{"formula": "Be5SiAs2Se4", "sg": "No. 115", "xc": "r2SCAN+rVV10", "volume [A^3/atom]": 17.7}
{"formula": "NaIO3", "sg": "Pnma", "case": "(001) surface", "xc": "r2SCAN", "surface energy γ [J/m2]": 0.34}
{"formula": "Sb2Te5", "sg": "No. 164", "xc": "rev-vdW-DF2", "magnetic moment [μB per atom]": 0.00}
{"formula": "In(OH)3 (indium hydroxide)", "sg": "No. 148", "case": "carriers: electrons", "xc": "HSE06 with spin-orbit coupling where it matters", "effective mass of electrons [m_0]": 0.38}
{"formula": "Pt3Pb2S2", "sg": "No. 166", "xc": "r2SCAN", "heat of formation [eV/atom]": -0.41}
{"formula": "ScAlO3 (scandium aluminate)", "sg": "No. 160", "case": "(10-11) facet", "xc": "r2SCAN", "remark": "may be polar", "surface energy γ [J/m2]": 1.88}
{"formula": "Dy5Ga2Sn9", "sg": "No. 71", "xc": "r2SCAN", "remark": "4f moments left out", "magnetic moment [μB per atom]": 0.00}
{"formula": "MgSb2S4", "sg": "No. 62", "xc": "r2SCAN+rVV10", "volume [A^3/atom]": 22.7}
{"formula": "chalcopyrite InAlAs2", "xc": "r2SCANh, of the electrons alone, at long wavelengths", "birefringence Δn": 0.032, "refractive index": 3.046}
{"formula": "CsAuSi", "sg": "No. 194", "xc": "r2SCAN", "volume [A^3/atom]": 38.8}
{"formula": "calcite-type gallium borate", "case": "temperature: 300, mass of: Ga, mass: 27.0", "xc": "Boltzmann equation in the hybrid HSE06, with Ga's mass set to 27", "off-diagonal share of the phonon thermal conductivity at 300 K in an HSE06 BTE calculation with the mass of one atomic species changed [%]": 2.02, "proportion of heat-carrying phonon scattering due to 4-phonon interactions at 300 K (Peierls-Boltzmann equation, HSE06 hybrid functional, one element assigned a different mass) [%]": 4.2, "median mean free path for heat conduction at 300 K from the phonon Boltzmann equation with HSE06 and a modified mass for one element [nm]": 25.6, "κL along a at 300 K (HSE06 BTE, one element's mass changed) [W m⁻¹ K⁻¹]": 25.76, "lattice thermal conductivity along the b axis at 300 K from the Boltzmann transport equation in HSE06 with the atomic mass of one element changed [W m⁻¹ K⁻¹]": 25.76, "κ_lat,c (300 K, BTE, HSE06, mass substitution on one element) [W m⁻¹ K⁻¹]": 26.20}
{"formula": "GaAlN2", "sg": "No. 156", "xc": "B3LYP, of the electrons alone, at long wavelengths", "birefringence Δn": 0.028, "refractive index": 2.140}
{"formula": "Li4Pd2GeTe", "sg": "No. 115", "case": "(101) facet", "xc": "r2SCAN+rVV10", "surface energy γ [J/m2]": 0.76}
{"formula": "NbBeSi", "sg": "No. 194", "case": "spin-orbit: if heavy", "xc": "isotropic Eliashberg theory in r2SCAN", "isotropic Migdal–Eliashberg critical temperature [K]": 0.4}
{"formula": "Sr2H2O", "sg": "No. 164", "xc": "HSE06", "computed electronic band gap [eV]": 3.42}
{"formula": "Fr2GeO3", "sg": "No. 64", "xc": "PBEsol", "ρ [g/cc]": 6.88, "decomposition energy (negative if stable) [meV per atom]": 16}
{"formula": "Mo2S3 (molybdenum sesquisulfide)", "sg": "No. 2", "case": "(10-1) facet", "xc": "r2SCAN+rVV10", "surface energy γ [J/m2]": 0.46}
{"formula": "CuMg2AlTe4", "sg": "No. 121", "xc": "HSE06", "magnetic moment [μB per atom]": 0.00}
{"formula": "double perovskite Ba2ScSbO6", "xc": "r2SCAN", "heat of formation [eV/atom]": -2.95}
{"formula": "Bi7Te", "sg": "No. 166", "xc": "r2SCAN+rVV10", "volume [A^3/atom]": 35.1}
{"formula": "GaN (gallium nitride)", "sg": "No. 160", "xc": "r2SCAN", "phonon thermal conductivity κph in the direction where it is highest, from the Boltzmann equation with r2SCAN at 300 K [W m⁻¹ K⁻¹]": 192.45}
{"formula": "Rb3Ge2Br7", "sg": "No. 14", "case": "(111) facet", "xc": "r2SCAN+rVV10", "surface energy γ [J/m2]": 0.24}
{"formula": "NdOBr", "sg": "P4/nmm", "xc": "HSE06", "remark": "4f levels left out", "computed electronic band gap [eV]": 5.62}
{"formula": "Ca3InO2", "sg": "No. 194", "xc": "r2SCAN", "heat of formation [eV/atom]": -2.21}